Calculations on R3m InGaZnO4 with 2.78% of the O atoms replaced by I (1.4×10²¹ cm⁻³) (Ga and Zn in different layers, q = 0 dopant with periodic images, nearest neighbors 1 Ga and 3 Zn, r2SCAN lattice of the undoped host, no SOC) with r²SCAN (remark: the same calculation in HSE06 missed its lab check) yield an electron optical effective mass of 0.465 m₀ and an unscreened plasma energy ħω_p of 2.01 eV.